First-principles data

With DFT-r2SCAN, we obtain for Mo4Sb2O17 (P-1) a density of 5.26 g/cm³, an energy above competing phases of 24 meV/atom and a cohesive energy of 5.15 eV/atom.

Calculations on Ta4Nb4NiBeSi2 (P4) with DFT-r2SCAN yield a density of 10.74 g/cm³, an energy above competing phases of 73 meV/atom, a cohesive energy of 6.69 eV/atom and a states at Fermi level of 0.78 per eV per atom.

With r²SCAN+rVV10, we obtain for stannite Cu2HgSnS4 a density of 5.67 g/cm³, an energy above competing phases of 10 meV/atom, a cohesive energy of 3.48 eV/atom and a states at Fermi level of 0.00 per eV per atom. In experiments on it, the density is 5.66 g/cm³ (tetragonal, from X-ray cell).

With r²SCAN+rVV10, we obtain for Mg2SnSe4 (Cmmm) a density of 4.92 g/cm³, an energy above competing phases of 4 meV/atom and a cohesive energy of 3.59 eV/atom.

Calculations on La3ThV4O12 (Pm) with DFT-r2SCAN yield a density of 7.10 g/cm³, an energy above competing phases of 26 meV/atom and a cohesive energy of 6.82 eV/atom.

Calculations on Pb7InTe8 (Fm-3m) with r²SCAN+rVV10 yield a density of 7.98 g/cm³, an energy above competing phases of 25 meV/atom, a cohesive energy of 3.23 eV/atom and a states at Fermi level of 0.32 per eV per atom.

Calculations on ZrMo2C2 (R-3m) with DFT-r2SCAN yield a density of 8.10 g/cm³, an energy above competing phases of 80 meV/atom, a cohesive energy of 6.84 eV/atom and a states at Fermi level of 0.52 per eV per atom.

With DFT-r2SCAN, we obtain for IrO3 (R-3c) a density of 9.37 g/cm³, an energy above competing phases of 110 meV/atom, a cohesive energy of 4.52 eV/atom and a states at Fermi level of 0.44 per eV per atom.

Calculations on Cu2HgSiTe2S2 (C2) with DFT-r2SCAN yield a density of 6.02 g/cm³, an energy above competing phases of 77 meV/atom and a cohesive energy of 3.20 eV/atom.

With DFT-r2SCAN, we obtain for ordered Hf0.5Zr0.5O2 (P212121) a density of 7.91 g/cm³, an energy above competing phases of 10 meV/atom and a cohesive energy of 7.66 eV/atom.

Calculations on Ta49Ni11Si12 (P422) with DFT-r2SCAN yield a density of 14.27 g/cm³, an energy above competing phases of 29 meV/atom, a cohesive energy of 7.35 eV/atom and a states at Fermi level of 0.54 per eV per atom.

With DFT-r2SCAN, we obtain for Ta3HgP2S2 (P-6m2) a density of 9.49 g/cm³, a cohesive energy of 5.58 eV/atom and a states at Fermi level of 0.284 per eV per atom.

With DFT-r2SCAN, we obtain for L12 Fe3Al (Pm-3m) a density of 6.68 g/cm³, an energy above competing phases of 12 meV/atom, a cohesive energy of 4.57 eV/atom and a states at Fermi level of 0.38 per eV per atom. When Fe3Al (DO3, Fm-3m) is measured, the density is 6720 kg/m³ (nominal Fe3Al, alloy listed with about 2.5 wt% Cr and 1 wt% Nb).

With DFT-r2SCAN, we obtain for CuAu-type NiPt a density of 16.07 g/cm³, an energy above competing phases of -14 meV/atom, a cohesive energy of 5.27 eV/atom and a states at Fermi level of 1.00 per eV per atom.

With DFT-r2SCAN, we obtain for MgRuGa2 (P21/c) a density of 6.68 g/cm³, an energy above competing phases of -25 meV/atom, a cohesive energy of 3.79 eV/atom and a states at Fermi level of 0.27 per eV per atom.

Calculations on ZnAl (R-3m) with DFT-r2SCAN yield a density of 5.03 g/cm³, an energy above competing phases of 26 meV/atom, a cohesive energy of 2.51 eV/atom and a states at Fermi level of 0.29 per eV per atom.

Calculations on NaHoSe2 (R-3m) with r²SCAN+rVV10 yield a density of 5.80 g/cm³ and an energy above competing phases of -154 meV/atom.

With DFT-r2SCAN, we obtain for Ba2CaO2Br2 (I4/mmm) a density of 4.96 g/cm³, an energy above competing phases of 51 meV/atom and a cohesive energy of 4.89 eV/atom.

Calculations on Cu2HfI6 (P21/c) with r²SCAN+D4 yield a density of 5.50 g/cm³.

With DFT-r2SCAN, we obtain for Nb3Re2N6 (P-6m2) a density of 10.75 g/cm³, an energy above competing phases of 297 meV/atom, a cohesive energy of 6.25 eV/atom and a states at Fermi level of 0.31 per eV per atom.

With DFT-r2SCAN, we obtain for Li6Mg5Ni14Cu4Bi16 (R-3m) a density of 8.62 g/cm³, an energy above competing phases of 89 meV/atom, a cohesive energy of 3.12 eV/atom and a states at Fermi level of 0.39 per eV per atom.

With DFT-r2SCAN, we obtain for Cu7RuV8O32 (C2/m) a density of 4.77 g/cm³, an energy above competing phases of 97 meV/atom, a cohesive energy of 5.05 eV/atom and a states at Fermi level of 0.10 per eV per atom.

Calculations on Cd4PoTe3 (I-42m) with r²SCAN+rVV10 yield a density of 6.12 g/cm³, an energy above competing phases of 2 meV/atom and a cohesive energy of 2.37 eV/atom.

Calculations on AgVO3 (R3m) with r²SCAN+U yield a density of 6.12 g/cm³ and an energy above competing phases of 104 meV/atom. Measurements on AgVO3 (orthorhombic) find a density of 5200 kg/m³, or 5.2 g/cm³.